With r2SCAN+rVV10, we obtain for a vacuum-separated ZrO₂ (111) slab containing 6 cation layers and constructed from the monoclinic structure (space group P21/c) (no surface passivation, Sr incorporated on Zr sites of the uppermost cation layer, 1 per 49 Å² cell along with 1 oxygen vacancy) (remark: not checked against measurements) a doping reaction energy (reactant: rock-salt SrO, by-product: monoclinic ZrO₂) of -0.634 eV per Sr and a doping-induced change in the vacuum level difference (dopant-side surface minus opposite surface) of -0.34 eV. With rev-vdW-DF2//r2SCAN+rVV10, we obtain for the etch step (*O)SiF3 + PF3(g) → *OPF2 + SiF4(g) (PF3 breaking the last Si-O back bond; once the site has reacted with 1 HF) on α-quartz SiO2(0001) with 9.7 geminal silanols per nm² (1.44 nm² cell) (remark: not checked against measurements; a better way to the gas may need less) an E_des of the gaseous product of 0.24 eV. With rev-vdW-DF2, we obtain for the reaction HCOOH* → HCO* + OH* on Rh(111) precovered with 1.3 acac per nm² (1.57 nm² cell, acac: acetylacetonate) (remark: this method missed its lab check on clean surfaces' barriers; the barrier may be too high, as the path starts above the reactants' lowest state; any barrier to entering the layer is left out) a transition-state energy referenced to the vapor-phase reactant of -0.24 eV. Calculations on the reaction SiCl4* → SiCl3* + Cl* on Ni-terminated δ-Ni2Si(100) (axes b < a < c) precovered with 5.7 Cl per nm² (slab cell with a surface area of 1.05 nm²) with RPBE//rev-vdW-DF2 (remark: DFT didn't follow the whole path; the clean surface's value is doubtful) yield a coverage-induced shift of the transition-state energy from its clean-surface value, both relative to the gas phase of 0.98 eV. With PBEsol ΔSCF on r2SCAN geometries, we obtain for an As–Si defect pair (AsGe–SiGe) in tetragonal GeO₂ (charge +1, atom: Si with 6 O at 1.79 to 1.93 Å, part of the defect) (remark: such values missed their lab check; the frozen core may make Si's shifts 10 to 20% too large) a Si 2p core-level binding energy shift relative to substitutional Si on the Ge site in charge state 0 of 0.31 eV. Calculations on CH₂_Te defect in free-standing single-layer 2H-MoTe₂ with HSE06 (remark: not checked against measurements) yield a formation energy when neutral (from graphite, H2 gas and solid Te) of 1.64 eV. Calculations on a C atom (bonded to 2 H, N and C; one of 3 alike) of intact adsorbed NEt3 on clean W(110) surface (0.88 nm⁻² coverage) with r2SCAN ΔSCF on r2SCAN+rVV10 geometries (remark: not checked against measurements) yield a core-level C 1s binding-energy shift (relative to C bonded to 2 H, N and C in gaseous NEt3, after adding the adsorbate-free surface's work function) of -0.42 eV, an initial-state part of the C 1s shift (relative to C bonded to 2 H, N and C in gaseous NEt3, after adding the adsorbate-free surface's work function) of 2.03 eV and a final-state (screening) part of the C 1s shift (relative to C bonded to 2 H, N and C in gaseous NEt3, after adding the adsorbate-free surface's work function) of -2.45 eV. Calculations on Al(CH₃)₂Cl₂* → Al(CH₃)₂Cl* + Cl* on η2-CuAl(001) (Al/Cu-terminated, axis convention b < c < a) with harmonic transition-state theory on r2SCAN+rVV10//rev-vdW-DF2 (remark: the same calculation in rev-vdW-DF2 missed its lab check on barriers; no saddle, as the path falls straight to the products) yield a log₁₀ of the forward rate constant kf (s⁻¹) at 200 °C of 13.0, a log₁₀ of the forward rate constant kf (s⁻¹) at 300 °C of 13.0, a log₁₀ of the forward rate constant kf (s⁻¹) at 400 °C of 12.9 and a log10 of the backward rate constant in site⁻¹ s⁻¹ at 300 °C and unit coverages of 11.0.